Simulation summary

crystal & system & theory & remark & mean differential reaction energy over the range from zero to this coverage [eV] \\
\hline
initially bare amorphous HfO2, after replacing 10.0 O per nm² by 2 F each & reaction O(surface) + F2(g) → 2 F(surface) + 1/2 O2(g), 1.20 nm² cell & HSE06//r²SCAN+rVV10 & not checked against measurements; a rebuilt layer, which a real surface needn't reach; one patch of a glass that a learned potential made; the slab may be too thin & -4.75 \\
fluorinated bixbyite In$_2$O$_3$(111) slab with 3.4 F_bridge per nm² plus 0.6 adsorbed HF per nm² & reaction HF(g) → HF(surface, split or whole), A = 1.78 nm² per surface cell & rev-vdW-DF2//r²SCAN+rVV10 & not checked against measurements & -1.07 \\